Calculated properties

According to DFT-HSE06, an O vacancy with added N near the interface of amorphous Al2O3 on amorphous InGaZn4O7 (1.0 Å into the amorphous InGaZn4O7 from interface 1) (remark: one site in one model) has a net spin moment, q = -1 of 0.00 Bohr magnetons, a closest-neighbor bond length of the N atom, to Ga, charge state -1 of 1.899 Å and an IAO atomic charge of N for the defect in charge state -1 of -1.09 e.
According to DFT-HSE06, O vacancy with added N near the amorphous Al2O3/amorphous InGaZnO4 interface (2.4 angstroms inside the InGaZnO4 (amorphous) from interface 1) (remark: one site in one model) has a net spin moment, q = -1 of 0.00 Bohr magnetons, a closest-neighbor bond length of the N atom, to Ga, charge state -1 of 1.937 Å and an IAO atomic charge of N for the defect in charge state -1 of -1.05 e.
According to DFT-HSE06, interstitial H at the interfaces of SiO2 with both polar surfaces of 4H-SiC (4.7 Å into the 4H-SiC from interface 2, the C face, (000-1), of 4H-SiC against SiO2, bonded to 1 C + 1 Si at charge +1, bonded to 3 Si at charge -1) (remark: one site in one model) has a net spin moment, q = +1 of 0.00 Bohr magnetons, a closest-neighbor bond length of the H atom, to C, charge state +1 of 1.111 Å and an IAO atomic charge of H for the defect in charge state +1 of 0.26 e.
According to DFT-HSE06, a Si vacancy with added H near the interface of SiO2 on Si(001) (model 3) (located in Si, interface 1 at a distance of 3.4 Å) (remark: one site in one model) has a net spin moment, q = -2 of 1 Bohr magnetons, a closest-neighbor bond length of the H atom, to Si, charge state -2 of 1.485 Å, an IAO atomic charge of H for the defect in charge state -2 of -0.07 e and a max. Hirshfeld spin per atom (Si, q = -2) of 0.22 Bohr magnetons.
At the DFT-HSE06 level, H interstitial impurity inside a free-standing trigonal-prismatic (2H) WSe2 monolayer (remark: such sites, shapes and spins missed their lab check) shows a total magnetic moment (spin only) in charge state +1 of 0.0 Bohr magnetons, a d_min(H–W) in charge state +1 of 1.92 Å, a net atomic charge of H from Bader analysis, charge state +1 of -0.39 e, a total magnetic moment (spin only) in charge state 0 of 1 Bohr magnetons, a d_min(H–W) in charge state 0 of 1.85 Å and a net atomic charge of H from Bader analysis, charge state 0 of -0.33 e.
At the r2SCAN+rVV10 level, free-standing monolayer 1H-MoS2 with two neighbouring S vacancies in the upper face (in a periodic sheet of 79 atoms) shows a total magnetization of 0.00 Bohr magnetons, a radius of the widest straight channel through the sheet (to the nuclei) of 1.65 Å and a largest displacement of an atom as the defect relaxes of 0.29 Å.
According to DFT-HSE06, O vacancy with added N near the amorphous HfO2/amorphous In3GaZn2O8 interface (0.5 angstroms inside the In3GaZn2O8 (amorphous) from interface 1) (remark: one site in one model) has a net spin moment, q = +3 of 2 Bohr magnetons, a closest-neighbor bond length of the N atom, to O, charge state +3 of 1.236 Å, an IAO atomic charge of N for the defect in charge state +3 of -0.17 e and a max. Hirshfeld spin per atom (N, q = +3) of 1.15 Bohr magnetons.
According to DFT-HSE06, an O vacancy with 2 added H near the a-SiO2/a-InGaZnO4 interface (model 2) (2.3 angstroms inside the InGaZnO4 (amorphous) from interface 1) (remark: one site in one model) has a net spin moment, q = +2 of 0.00 Bohr magnetons.
At the DFT-HSE06 level, missing O atom near the interface of amorphous Al2O3 with amorphous In3GaZn2O8 (5.2 Å from interface 2 in a-Al2O3, coordinated by 3 Al) (remark: one site in one model; the defect moves or rebonds away from this site) shows a net spin moment, q = +2 of 0.00 Bohr magnetons and a d(Al–Al), shortest across the vacancy in the +2 charge state of 2.98 Å.
At the DFT-HSE06 level, a Ge dangling bond (backed by three O) with P in place of the Ge near the interface of nitrided GeO2 on Ge(001) (5.1 angstroms inside the GeO2 (amorphous) from interface 1) (remark: one site in one model) shows a net spin moment, q = 0 of 0.00 Bohr magnetons, a closest-neighbor bond length of the P atom, to O, charge state 0 of 1.596 Å and an IAO atomic charge of P for the defect in charge state 0 of 1.29 e.
According to DFT-HSE06, Ti on W's site in free-standing monolayer 2H-WS2 (remark: the spin is unsure; may be a broken-symmetry spin state; such sites, shapes and spins missed their lab check) has a total magnetic moment (spin only) in charge state 0 of 0.0 Bohr magnetons.
At the DFT-HSE06 level, Zn-site Si with added H close to the a-HfO2/a-InGaZn4O7 interface (2.3 angstroms inside the InGaZn4O7 (amorphous) from interface 1) (remark: one site in one model) shows a net spin moment, q = +3 of 0.00 Bohr magnetons.